hydroxylated wurtzite ZnO(0001), with 5.6 bridging OH per nm², aniline adsorbed, 1.08 nm² cell by r²SCAN+rVV10 (remark: includes a rearrangement of the surface; the polar slab has an unscreened field) => shortest N–Zn distance between the molecule and the surface (N in the molecule, Zn in the surface) 2.18 Å, shortest H–O distance between the molecule and the surface (H in the molecule, O in the surface) 1.92 Å, net Bader charge on the adsorbed molecule 0.06 e